DFT results

r²SCAN+U run on Al12 Fe1 Mo11 O36 (#8) finished: bulk modulus B = 134 GPa
HSE06 run on Ga3 Li1 Te5 (#198) finished: calculated lowest direct bandgap = 1.89 eV
band alignment (HSE06, as a correction to r²SCAN+rVV10) run on Li6 Mg1 Te4 (#63), (110) surface plane, against: InP (remark: from the mean of two faces 0.5 eV apart) finished: HSE06 CBO vs. InP at the lowest-energy facet = 2.13 eV, HSE06 hole injection barrier from InP at the lowest-energy surface = -0.31 eV, HSE06 limiting barrier height for carriers from InP = -0.31 eV
r²SCAN+rVV10 run on B18 Na3 Ti8 (#187) finished: net spin moment = 0.0 μB per atom
r²SCAN+rVV10 run on La3 Mg1 O1 (#221) finished: net spin moment = 0.0 μB per atom
HSE06+D3 run on Bi3 Mo2 Sc3 Se13 (#149) finished: formation energy = -1.0 eV/atom
r²SCAN+rVV10 run on P1 Te2 Ti2 (#164) finished: ρ_calc = 5.70 g/cm³, energy relative to competing phases = -11 meV atom⁻¹, cohesive energy (E_coh) = 4.72 eV/atom, total DOS at the Fermi energy = 0.39 per eV per atom
HSE06 run on Dy10TiSi9O34 (Cm) (remark: 4f levels left out) finished: calculated band gap Eg = 3.8 eV
r²SCAN run on PdIn14Ge6S28 (P-1), (001) surface finished: ionisation energy = 5.5 eV
r²SCAN run on HfO₂ (hafnium oxide) (#148) finished: net spin moment = 0.0 μB per atom
r²SCAN run on B6 Ge1 Hf4 (#187) finished: ρ_calc = 11.19 g/cm³, cohesive energy (E_coh) = 7.01 eV/atom, total DOS at the Fermi energy = 0.141 per eV per atom
r²SCAN run on O26 Sr23 (#123) finished: bulk modulus B = 88 GPa
r²SCAN run on CaMg₂N₂ (calcium magnesium nitride) (#164) finished: r2SCAN high-frequency relative permittivity = 5.16
r²SCAN run on Be2 Ga1 Ge1 N5 Si1 (#4) finished: G-modulus = 153 GPa, modulus of elasticity in tension = 372 GPa
r²SCAN+rVV10 run on Rh3SbTe2 (Cmcm), (021) surface (remark: perhaps lowered by a distortion) finished: surface energy σ = 0.8 J/m^2
r²SCAN run on Cr1 Na6 O8 (#157) finished: ρ_calc = 2.77 g/cm³, energy relative to competing phases = 34 meV atom⁻¹, cohesive energy (E_coh) = 3.75 eV/atom
r²SCAN+rVV10 run on In2 S4 Sn1 (#62), (101) surface plane finished: surface energy σ = 0.5 J/m^2
HSE06 run on Ba2 I1 O6 Rb1 (#148) finished: calculated lowest direct bandgap = 5.02 eV, calculated band gap including spin-orbit coupling = 4.66 eV
r²SCAN run on Y4BiSe4 (I4/m) finished: net spin moment = 0.0 μB per atom
HSE06 run on F1 H1 O1 Sn1 (#19) finished: calculated band gap Eg = 3.4 eV
r²SCAN run on B6 Rh1 Zr2 (#55), (311) surface plane finished: electron work function = 4.3 eV
r²SCAN+rVV10 run on CsY2Zr3N6 (P-3m1) finished: ρ_calc = 6.37 g/cm³, energy relative to competing phases = 20 meV atom⁻¹, cohesive energy (E_coh) = 6.47 eV/atom, total DOS at the Fermi energy = 0.11 per eV per atom
r²SCAN+D4 run on Bi1 Ge1 I1 Se2 (#12) finished: G-modulus = 17 GPa, modulus of elasticity in tension = 41 GPa
DD-RSH-CAM with spin-orbit coupling run on Li2Ca6Mg3ZrS12 (C2) finished: offset of the lowest direct gap above the band gap calculated with DD-RSH-CAM = 0.25 eV
r²SCAN+U run on Ba1 F48 V15 (#2) (remark: the magnetic order is undecided) finished: largest atom-resolved magnetic moment = 1.55 μB, spontaneous magnetization = 0.41 T, energy of the lowest non-ferromagnetic order relative to the ferromagnetic state = 1 meV per magnetic atom
r²SCAN run on CsCuAl2Hf4N8 (P-3m1) finished: bulk modulus B = 171 GPa
r²SCAN+U run on Cu1 Fe1 Mo2 O8 (#15) finished: formation energy = -1.7 eV/atom
r²SCAN run on As1 Cu1 Rb2 (#63) finished: G-modulus = 8 GPa, modulus of elasticity in tension = 21 GPa
r²SCAN run on Hf2 Rh7 Sb7 Ta4 (#1), (100) surface plane (remark: may be polar) finished: surface energy σ = 1.7 J/m^2
r²SCAN run on half-Heusler TiIrAs finished: G-modulus = 70 GPa, modulus of elasticity in tension = 186 GPa
r²SCAN0 run on NdOCl (P4/nmm) (remark: 4f moments left out) finished: net spin moment = 0.0 μB per atom
r²SCAN+rVV10 run on Er2 Rh1 Si3 (#69), (011) surface plane finished: surface energy σ = 1.6 J/m^2